When As3Ca2Cu4Ge (P-4m2) is calculated with DFT (r2SCAN), the elastic constant (C11) is 133 GPa, the elastic constant (C12) is 59.9 GPa, the elastic constant (C13) is 64.3 GPa, the elastic constant (C33) is 150 GPa, the elastic constant (C44) is 26.0 GPa and the elastic constant (C66) is 37.6 GPa. When BaCaNi (P21/m) is calculated with r²SCAN+rVV10 (remark: elastically unstable), the elastic constant (C11) is 21.2 GPa, the elastic constant (C12) is 14.6 GPa, the elastic constant (C13) is 11.5 GPa, the elastic constant (C22) is 41.3 GPa, the elastic constant (C23) is 5.2 GPa and the elastic constant (C33) is 33.2 GPa. When Ga2Te2Se (Imm2) is calculated with r²SCAN+rVV10, the elastic constant (C11) is 78.2 GPa, the elastic constant (C12) is 5.9 GPa, the elastic constant (C13) is 17.7 GPa, the elastic constant (C22) is 85.6 GPa, the elastic constant (C23) is 18.9 GPa and the elastic constant (C33) is 39.1 GPa. When C4H4N2S2 (P21/c) is calculated with r²SCAN+rVV10, the elastic constant (C46) is -1.2 GPa.